DFT results

Task: estimate the DFT (PBE) result for a neutral O interstitial in Nb2WCN2 (space group P3m1) (24-atom cell, from the pure elements).
Answer: formation enthalpy 3.75 eV

Q: What does DFT (PBEsol) give for the neutral O vacancy (next to 2 Al, 1 Cu and 1 In) in Cu$_{3}$In$_{2}$AlO$_{6}$ (space group C2/m) (36-atom cell, from the pure elements)?
A: The formation enthalpy is 4.07 eV.

Task: estimate the r2SCAN meta-GGA result for the neutral Ta vacancy in Cu3Au-type TaIr$_{3}$ (32-atom cell, Ir-rich).
Answer: formation enthalpy 2.33 eV

Task: estimate the DFT (PBE) result for a neutral N self-interstitial in delta-MoN (space group P6$_{3}$mc) (32-atom cell, Mo-rich) (remark: doubtful: it includes the strain energy of another functional's geometry).
Answer: formation enthalpy 8.58 eV